Computed values

VSi2 (P6222), free-standing 0.21 nm thick (0001) film, 1 atomic layer, 300 K, current along [11-20]
functional: RPBE on rescaled r²SCAN geometries
remark: not checked against measurements
conductivity normalised by its bulk value at the same constant τ: 11.2